Simulation summary

K2HfCl2I4 (No. 12), +1.2% strain applied along the [001] axis by DFT-HSE06 => calculated band-gap energy 3.0 eV
Sn3TeSe8 (R-3m), +2.25% shear strain between [11-20] and [0001] by vdW-DF-cx => calculated band-gap energy 0.0 eV
Ag2HgGeSe3Te (No. 8), at p = 4 GPa by DFT-PBEsol => calculated band-gap energy 0.0 eV
TaW4 (No. 2) by HSE12s+SOC => calculated band-gap energy 0.0 eV
LuTi2InC (P4/mmm), on the lattice of ScTi2InC by DFT-PBEsol => calculated band-gap energy 0.0 eV
Bi2STeCl2 (No. 156), +2% strain applied along the [0001] axis by DSH => calculated band-gap energy 1.9 eV
GeO2 (No. 164) by DD-r²SCANH => calculated band-gap energy 6.8 eV [experiment: GeO2 (amorphous): optical gap = 5.63 eV]
Ca2FeCo3Si2P2 (No. 5), biaxial ε∥ = +1.2%, (001) plane by DFT-r2SCAN => calculated band-gap energy 0.0 eV
TaRuRhGa (No. 216) by HISS => calculated band-gap energy 0.0 eV
BeZnSe2 (I-42d), on the lattice of BeCdSe2 by DFT-HSE06 => calculated band-gap energy 2.9 eV
WTiSe3Te (P3m1), -3% biaxial strain in the (0001) plane by HSE06+D3(BJ) => calculated band-gap energy 0.0 eV
Pt2Cu5Ni (No. 139), (100) in-plane biaxial strain of +2%, no out-of-plane cell relaxation by HSEsol => calculated band-gap energy 0.0 eV
TiWMo2Si8 (No. 123) by DFT-HSE06 => calculated band-gap energy 0.0 eV
BaSnSSe (No. 25) by DFT-HSE06 => calculated band-gap energy 0.7 eV
L12 Ti3Al by DFT-r2SCAN => calculated band-gap energy 0.0 eV [experiment: Ti3Al (P63/mmc): band gap = 0 eV (metallic, no gap)]
MgLaPt2Zn2 (P-3m1) by rev-vdW-DF2 => calculated band-gap energy 0.0 eV
InAlN2 (No. 166), at p = 5 GPa by DD-PBE0 => calculated band-gap energy 3.2 eV [experiment: Al0.5In0.5N (alloy, wurtzite, P63mc): optical gap = 2.56 eV (film, sputtered on sapphire, degenerate n-type 10^20-10^21 cm-3, Burstein-Moss shifted)]
YNiCdSi2 (No. 119) by DFT-PBEsol => calculated band-gap energy 0.0 eV
HfSnO4 (No. 65), at p = 7.5 GPa by sX-LDA => calculated band-gap energy 4.5 eV
MgHgSe2 (No. 115), biaxial ε∥ = +3.6%, (001) plane by r²SCAN+SOC => calculated band-gap energy 0.9 eV
Cs2SrF4 (I4/mmm), +1% biaxial strain in the (001) plane, other dimensions held by DFT-PBEsol => calculated band-gap energy 5.7 eV
ZnScSe2 (No. 123), keeping the MgScSe2 lattice by MS1 => calculated band-gap energy 0.0 eV
NaGeAs (No. 160), keeping the NaGeP lattice by PBE0 => calculated band-gap energy 1.7 eV
CsInS2 (No. 119) by DD-r²SCANH => calculated band-gap energy 3.4 eV
VWSe2Te2 (No. 156) by HISS => calculated band-gap energy 0.0 eV
TiNbAl2 (No. 225) by optB88-vdW => calculated band-gap energy 0.0 eV
AgZn2InSe4 (I-42m), -4.5% biaxial strain in the (001) plane by SCAN0 => calculated band-gap energy 2.3 eV
SrPtNi (Imma) by HISS => calculated band-gap energy 0.0 eV
Mo2Co (No. 140), keeping the Ta2Co lattice by DFT-HSE06 => calculated band-gap energy 0.0 eV
SnGe5N8 (F-43m), -0.8% biaxial strain in the (001) plane by DFT-PBEsol => calculated band-gap energy 1.7 eV
BePbSb2 (No. 122), biaxial ε∥ = -1%, (100) plane by HSEsol => calculated band-gap energy 0.0 eV
Ag2FeBr4 (No. 65) by HISS (remark: doubtful: the cells may be in different spin or electronic states, so their differences needn't come from the stated change) => calculated band-gap energy 3.0 eV